Computed values

Within DFT (PBE), a neutral Re vacancy defect (VRe) in WReO6 in P4/mmm (32 atoms/cell) is found to have a mean outward NN displacement Δr around the defect of 0.066 angstrom and a displacement d_max of the most displaced host atom of 0.231 angstrom.

Within DFT (PBE), a neutral Pd-on-Mn antisite in MnFePd6 in Fm-3m (32-atom cell) is found to have a mean outward NN displacement Δr around the defect of 0.019 angstrom and a displacement d_max of the most displaced host atom of 0.019 angstrom.

A neutral S vacancy defect (VS) (site 2 of 2) in Cd5S2SeTe2 in Cm (30 atoms/cell) was studied in r2SCAN meta-GGA, where its mean outward NN displacement Δr around the defect equals -0.162 angstrom and its displacement d_max of the most displaced host atom equals 0.842 angstrom.

Within DFT (PBEsol), a neutral Ti vacancy defect (VTi) (site 1 of 2) in BaSrTi2O6 in P4mm (30 atoms/cell) is found to have a mean outward NN displacement Δr around the defect of 0.115 angstrom and a displacement d_max of the most displaced host atom of 0.168 angstrom.

Within DFT (PBE), a neutral Cd vacancy defect (VCd) (next to 2 S and 2 Te) in Cd2Zn2S3Te in Pmm2 (32 atoms/cell) is found to have a mean outward NN displacement Δr around the defect of -0.303 angstrom and a displacement d_max of the most displaced host atom of 0.595 angstrom.

Within DFT (PBEsol), a neutral Sc vacancy (site 1 of 2) in YSc2In3N6 in P3m1 (36-atom cell) is found to have a mean outward NN displacement Δr around the defect of 0.166 angstrom and a displacement d_max of the most displaced host atom of 0.175 angstrom.

A neutral In vacancy defect (VIn) in Pd5InAs in P4/mmm (28 atoms/cell) was studied in DFT (PBE), where its mean outward NN displacement Δr around the defect equals -0.025 angstrom and its displacement d_max of the most displaced host atom equals 0.050 angstrom.

A neutral C vacancy defect (Va_{C}) (next to 3 Ti and 3 V) in Ti3VSi2C2 in P3m1 (32 atoms/cell) was studied in r2SCAN meta-GGA, where its mean outward NN displacement Δr around the defect equals 0.046 angstrom and its displacement d_max of the most displaced host atom equals 0.079 angstrom.